DFT results

## Cd₄SrSe₂S₃ (Immm)
r2SCAN meta-GGA results
remark: without LO-TO splitting
highest-frequency Γ mode without LO–TO splitting: 297 cm^-1

## CoSn2 (I4/mcm)
DFT (PBEsol) results
remark: without LO-TO splitting
highest-frequency Γ mode without LO–TO splitting: 230 cm^-1

## Cr₂S₃Se (P3m1), pressurized to 2 GPa
r2SCAN+D3(BJ) results
remark: without LO-TO splitting
highest-frequency Γ mode without LO–TO splitting: 519 cm^-1

## SnIrTe (P2₁/c)
r2SCAN meta-GGA results
remark: without LO-TO splitting
highest-frequency Γ mode without LO–TO splitting: 222 cm^-1

## GaIn₃Ca₂Te₈ (Pm), (010)-plane biaxial strain: +3.6%, cell clamped out of plane
HSE06 hybrid DFT results
remark: without LO-TO splitting
highest-frequency Γ mode without LO–TO splitting: 208 cm^-1

## BeCN₂ (I4̄m2)
DFT (PBEsol) results
remark: without LO-TO splitting
highest-frequency Γ mode without LO–TO splitting: 2155 cm^-1

## BaSiP2O8 (C2/m)
MACE-MPA-0 (machine-learned potential) results
remark: without LO-TO splitting
highest-frequency Γ mode without LO–TO splitting: 1135 cm^-1

## FeBa₂H₆ (Fm3̄m)
DFT (PBEsol) results
remark: without LO-TO splitting
highest-frequency Γ mode without LO–TO splitting: 1621 cm^-1

## In₂Br₄ICl (Cm)
rVV10 results
remark: without LO-TO splitting
highest-frequency Γ mode without LO–TO splitting: 220 cm^-1

## Co₅NiTi (P4/mmm)
PET-OMat-S (machine-learned potential) results
remark: without LO-TO splitting
highest-frequency Γ mode without LO–TO splitting: 272 cm^-1

## SbSO (I4/mmm), +2% uniaxial deformation along [110], cell otherwise fixed
HSE06 hybrid DFT results
remark: without LO-TO splitting
highest-frequency Γ mode without LO–TO splitting: 536 cm^-1

## MoCu₃N₄ (Pmn2₁)
DFT (PBEsol) results
remark: without LO-TO splitting
highest-frequency Γ mode without LO–TO splitting: 775 cm^-1

## Ag₂KSb (Fm3̄m)
r2SCAN meta-GGA results
remark: without LO-TO splitting
highest-frequency Γ mode without LO–TO splitting: 175 cm^-1

## BeCd₂S₂Te (P3m1)
r2SCAN meta-GGA results
remark: without LO-TO splitting
highest-frequency Γ mode without LO–TO splitting: 498 cm^-1

## Rh2PtGa (P4/mmm), on the lattice of Rh2PtSn
DFT (PBEsol) results
remark: without LO-TO splitting
highest-frequency Γ mode without LO–TO splitting: 174 cm^-1

## SrSbBiO6 (P312), +3% uniaxial strain along [11-20]
r2SCAN meta-GGA results
remark: without LO-TO splitting
highest-frequency Γ mode without LO–TO splitting: 637 cm^-1

## GaCd₂LiS₄ (I4̄2m), biaxial ε∥ = -1.5%, (001) plane
HSE03 results
remark: without LO-TO splitting
highest-frequency Γ mode without LO–TO splitting: 343 cm^-1

## Ba2AuSi (R3m)
HSE06 hybrid DFT results
remark: without LO-TO splitting
highest-frequency Γ mode without LO–TO splitting: 218 cm^-1

## Ni₂CoIrSi₂ (P4mm), at the lattice parameters of IrPdNi₂Si₂
DFT (PBEsol) results
remark: without LO-TO splitting
highest-frequency Γ mode without LO–TO splitting: 440 cm^-1

## ilmenite-type ZnSiO₃
rigid-ion Morse (force field) results
remark: without LO-TO splitting
highest-frequency Γ mode without LO–TO splitting: 922 cm^-1

## BiYNa₂O₄ (P2/m), pressurized to 7.5 GPa
r2SCAN+D3(BJ)-ATM results
remark: without LO-TO splitting
highest-frequency Γ mode without LO–TO splitting: 513 cm^-1

## δ-SnAu (P6₃/mmc), biaxial ε∥ = -2.4%, (0001) plane
r2SCAN meta-GGA results
remark: without LO-TO splitting
highest-frequency Γ mode without LO–TO splitting: 145 cm^-1

## SnInTe₃ (P3̄1m)
HSE06+D3(BJ) results
remark: without LO-TO splitting
highest-frequency Γ mode without LO–TO splitting: 217 cm^-1

## SrPt2Cu3 (P6/mmm), on the lattice of SrPt2Au3
DFT (PBEsol) results
remark: without LO-TO splitting
highest-frequency Γ mode without LO–TO splitting: 133 cm^-1